Computed values

| crystal | space group | case | measured | method | result |
|---|---|---|---|---|---|
| Zr3Ni4As4 | I-42m, no. 121 | - | - | r²SCAN | net magnetic moment μ 0.00 Bohr magnetons per atom |
| Y2InAs | Cmcm, no. 63 | compare: mixture | - | LDA | volume in the local-density approximation 24.76 A^3/atom; LDA-calculated formation enthalpy ΔH_f at 0 K -1.068 eV/atom |
| PbGe2O6 | P-31m, no. 162 | - | - | AFQMC on cohesion (with the RPA's size correction) | E_coh (AFQMC) 4.69 eV/atom; correlation fraction of the cohesive energy (E_coh^corr/E_coh) 49 % |
| Cs2BaBr4 | P-4, no. 81 | - | - | r²SCAN+rVV10 | E_f -2.25 eV/atom |
| Be2HBO3F2 | P2, no. 3 | - | - | HSE06 | calculated bandgap energy 8.01 eV |
| BaInS2Br | C2221 | - | - | r²SCAN+rVV10 | net magnetic moment μ 0.00 Bohr magnetons per atom |
| Fe2Ni3Pt3 | R-3m, no. 166 | - | - | r²SCAN | volumetric mass density 13.88 g/cm3; energy above the convex hull of competing phases 57 meV/atom; cohesive energy (E_coh) 5.26 eV/atom; DOS at E_F 0.58 per eV per atom |
| ThCr2Si2-type BaPd2As2 | - | - | - | r²SCAN+rVV10 | volumetric mass density 7.94 g/cm3; energy above the convex hull of competing phases 25 meV/atom; cohesive energy (E_coh) 4.29 eV/atom; DOS at E_F 0.42 per eV per atom |
| (NH4)2B4O7·2H2O | Fdd2, no. 43 | - | - | r²SCAN+rVV10 | E_f -1.46 eV/atom |
| SrHgPb | P63mc, no. 186 | - | - | PBE | net magnetic moment μ 0.00 Bohr magnetons per atom |
| RbCuC2 | P63/mmc, no. 194 | - | - | HSE06 | calculated bandgap energy 3.53 eV |
| La2ZnZrO6 | P21/c, no. 14 | - | - | r²SCAN | net magnetic moment μ 0.00 Bohr magnetons per atom |
| Cu3CoGe4O12 | Im-3, no. 204 | - | - | r²SCAN | E_f -1.31 eV/atom |
| La3Cr2N6 | I4/mmm, no. 139 | - | - | PBE | net magnetic moment μ 0.00 Bohr magnetons per atom |
| β-cristobalite SiO2 | I-42d, no. 122 | - | SiO2 (phase not stated): formation enthalpy -910.7 kJ/mol (298 K) | PBE | E_f -2.79 eV/atom |
| MoTeSe | P-6m2, no. 187 | - | - | r²SCAN+rVV10 | E_f -0.50 eV/atom |